Calculated properties

According to r2SCAN+U, magnesium tungsten molybdenum oxide (Mg₂WMoO₆) in P1, #1 has a magnetization M of 0.00 Bohr magnetons per atom.
At the r²SCAN level, lithium copper gallium oxide (LiCu₇Ga₈O₁₆) in P1, #1 shows a magnetization M of 0.00 Bohr magnetons per atom.
At the r²SCAN level, strontium tin oxide (Sr₄Sn₃O₁₀) in I4/mmm, #139 shows a magnetization M of 0.00 Bohr magnetons per atom.
According to PBEsol, HoMgNi intermetallic in P-62m, #189 (remark: 4f moments left out) has a magnetization M of 0.00 Bohr magnetons per atom.